Computed values

At the r²SCAN+rVV10 and r²SCAN level, Pd3V2S8 (P-3m1) shows an electron Frohlich coupling of 0.111, an electron polaron binding of 3.7 meV, an electron polaron mass of 0.93 m_e, a hole Frohlich coupling of 0.130, a hole polaron binding of 4.3 meV and a hole polaron mass of 1.2 m_e.
According to r²SCAN, PdSi3P4 (I-42m) has a highest polar longitudinal frequency of 519 cm-1.
According to HSE06 + spin-orbit coupling, electrons in Cd2TeSe (P-4m2) has a Seebeck coefficient at 900 K (doping 1e+18 per cm³) of -356 μV/K and a Seebeck coefficient at 900 K (doping 1e+19 per cm³) of -175 μV/K.
According to r²SCAN+U, Ag2FeO8RbV2 (P-3) has a volume of 14 Å³/atom.
According to r²SCAN, AgAuS4 (P2/c) (at T = 300 K) has a median free path (heat carriers) of 46 nm, a median speed (heat carriers) of 1.7 km/s and a median lifetime (heat carriers) of 25 ps.
At the r²SCAN + spin-orbit coupling level, valence-band holes in GePtZr (Pnma) (remark: The undoped crystal's own electrons and holes change the coefficient by 10 μV/K or more up to 10²⁰ per cm³ at 300 K, up to 10²¹ at 600 K and up to 10²¹ at 900 K, and the second set's often at heavier doping and lower temperature too. Those values, of which some even have their sign reversed, hang on the overlap, and on giving electrons and holes the same relaxation time. HSE06 gives these bands no gap) shows a highest power factor over relaxation time (300 K) of 12 ×10¹⁰ W/(m K² s), a highest power factor over relaxation time (600 K) of 17 ×10¹⁰ W/(m K² s) and a highest power factor over relaxation time (900 K) of 12 ×10¹⁰ W/(m K² s).
At the r²SCAN + spin-orbit coupling level, holes in Ag2CdGeTe4 (I-4) (remark: The undoped crystal's own electrons and holes change the coefficient by 10 μV/K or more up to 10¹⁸ per cm³ at 300 K, up to 10¹⁹ at 600 K and up to 10²⁰ at 900 K, and the second set's often at heavier doping and lower temperature too. Those values, of which some even have their sign reversed, hang on the gap, and on giving electrons and holes the same relaxation time. r2SCAN usually makes a gap too narrow. HSE06 gives these bands a gap of 0.61 eV) shows a Seebeck coefficient at 600 K (doping 1e+18 per cm³) of -41 μV/K, a Seebeck coefficient at 600 K (doping 1e+19 per cm³) of 296 μV/K, a Seebeck coefficient at 600 K (doping 1e+20 per cm³) of 176 μV/K and a Seebeck coefficient at 600 K (doping 1e+21 per cm³) of 65 μV/K.
According to HSE06, CaSO4·2H2O (C2/c) has an electronic permittivity of 2.35, a refractive index of 1.53, a birefringence of 0.015, a reflectance below the gap of 0.044 and an electronic polarisability of 8.84 Å³ per formula unit. In the lab, CaSO4·2H2O (C2/c) shows a refractive index of 1.52 (gypsum, at 589 nm, mean index) and a size of the birefringence of 0.01 (gypsum, single crystal, average value for the natural mineral).
According to r²SCAN, GaLa3O6 (Cmc2_1) (remark: signs depend on the cell's orientation) has an electrons' part of the Pockels coefficient (r51) of -0.38 pm/V, an electrons' part of the Pockels coefficient (r13) of -0.39 pm/V, an electrons' part of the Pockels coefficient (r23) of -0.26 pm/V, an electrons' part of the Pockels coefficient (r33) of 0.52 pm/V and an electrons' part of the Pockels coefficient (r42) of -0.25 pm/V.
According to r²SCAN+rVV10, MgSb4Te7 (P-3m1) has a formation energy of -0.3 eV/atom.
According to r²SCAN, Cl3Nd3O6U (P6_3/m) (at T = 300 K) has a cubic forces at classical thermal displacements percent of harmonic of 13, a four phonon percent of heat carrying phonons scattering of 7 and a tunnelling percent of conductivity of 23.
According to HSE06 + spin-orbit coupling, valence-band holes in B2Ru5Ta3 (P4/mbm) has a Seebeck coefficient at 300 K (doping 1e+18 per cm³) of -6 μV/K, a Seebeck coefficient at 300 K (doping 1e+19 per cm³) of -6 μV/K, a Seebeck coefficient at 300 K (doping 1e+20 per cm³) of -6 μV/K and a Seebeck coefficient at 300 K (doping 1e+21 per cm³) of -7 μV/K.
According to r²SCAN + spin-orbit coupling, trizinc diantimonide (C2/m) (remark: The undoped crystal's own electrons and holes change the coefficient by 10 μV/K or more up to 10²⁰ per cm³ at 300 K, up to 10²⁰ at 600 K and up to 10²⁰ at 900 K, and the second set's often at heavier doping and lower temperature too. Those values, of which some even have their sign reversed, hang on the overlap, and on giving electrons and holes the same relaxation time. r2SCAN can close a real gap. HSE06 gives these bands no gap) has a undoped carriers of each sign (300 K) of 1.9e+19 per cm³, a undoped carriers of each sign (600 K) of 3.1e+19 per cm³ and a undoped carriers of each sign (900 K) of 4.9e+19 per cm³.
At the r²SCAN level, Ge3O4 (Pbam) (at 300 K) shows a frequency below which heat is carried in 100 nm grains (50%) of 95 cm-1 and a frequency below which heat is carried in 100 nm grains (90%) of 231 cm-1.
At the r²SCAN level, TlSCN (Pbcm) shows a mean longitudinal polar phonon of 18 meV.
At the HSE06 + spin-orbit coupling level, valence-band holes in CuHfScSe4 (Imma) shows a Seebeck coefficient at 900 K (doping 1e+18 per cm³) of 60 μV/K, a Seebeck coefficient at 900 K (doping 1e+19 per cm³) of 350 μV/K, a Seebeck coefficient at 900 K (doping 1e+20 per cm³) of 217 μV/K and a Seebeck coefficient at 900 K (doping 1e+21 per cm³) of 90 μV/K.
At the r²SCAN + spin-orbit coupling level, valence-band holes in zincospiroffite (O8Te3Zn2) (remark: The holes are so heavy that they may hop rather than move in bands, which the calculation assumes) shows a Seebeck coefficient at 900 K (doping 1e+18 per cm³) of 835 μV/K, a Seebeck coefficient at 900 K (doping 1e+19 per cm³) of 637 μV/K, a Seebeck coefficient at 900 K (doping 1e+20 per cm³) of 438 μV/K and a Seebeck coefficient at 900 K (doping 1e+21 per cm³) of 238 μV/K.
According to r²SCAN + spin-orbit coupling, half-Heusler CoSnV (remark: The undoped crystal's own electrons and holes change the coefficient by 10 μV/K or more up to 10¹⁸ per cm³ at 600 K and up to 10¹⁹ at 900 K, and the second set's often at heavier doping and lower temperature too. Those values hang on the gap, and on giving electrons and holes the same relaxation time) has a undoped carriers of each sign (600 K) of 1.3e+17 per cm³ and a undoped carriers of each sign (900 K) of 5.7e+18 per cm³.
At the r²SCAN level, chalcopyrite zinc tin diphosphide (I-42d) shows a mean phonon frequency (Zn) of 149 cm-1, a mean phonon frequency (Sn) of 139 cm-1 and a mean phonon frequency (P) of 296 cm-1.
At the r²SCAN + spin-orbit coupling level, 6-manganese tetraphosphide (P-1) (remark: The undoped crystal's own electrons and holes change the coefficient by 10 μV/K or more up to 10¹⁸ per cm³ at 600 K and up to 10¹⁹ at 900 K, and the second set's often at heavier doping and lower temperature too. Those values hang on the gap, and on giving electrons and holes the same relaxation time. r2SCAN usually makes a gap too narrow. HSE06 gives these bands a gap of 1.61 eV) shows a undoped Seebeck coefficient with scattering by density of states (600 K) of 378 μV/K and a undoped Seebeck coefficient with scattering by density of states (900 K) of 217 μV/K.
At the r²SCAN level, H6Na4Ru (R-3c) shows a rms displacement along one axis at 0 K (Na) of 0.074 Å, a rms displacement along one axis at 0 K (Ru) of 0.039 Å and a rms displacement along one axis at 0 K (H) of 0.144 Å.
According to r²SCAN+U and HSE06, BBiNi2O10P2 (P2_1/m) has a highest polar longitudinal frequency of 1192 cm-1.
According to r²SCAN+U, IrNiO6Sr3 (R-3c) has a nearest neighbours (Ir–O) of 2.02 Å, a nearest neighbours (Ni–O) of 2.18 Å and a nearest neighbours (Sr–O) of 2.48 Å.
According to r²SCAN, scandium sesquiselenide (Fddd) has a mean on site force constant (Sc) of 115 N/m and a mean on site force constant (Se) of 106 N/m.